Calculated properties

crystal, space group, functional, average Lu Bader charge [e], average Fe Bader charge [e], average O Bader charge [e]
lutetium iron oxide LuFe2O4, No. 12, r2SCAN+U, 2.22, 1.66, -1.39